AlGa3S4I4 (Cm, monoclinic) was studied in LAK (remark: doubtful: it includes the strain energy of another functional's geometry), where its formation energy referenced to the Pmn21 phases of GaSI and AlSI equals 0.233 meV/atom.
AlGaS2I2 (Pc) was studied in rev-vdW-DF2 (remark: doubtful: it includes the strain energy of another functional's geometry), where its formation energy referenced to the Pmn21 phases of GaSI and AlSI equals 1.196 meV/atom.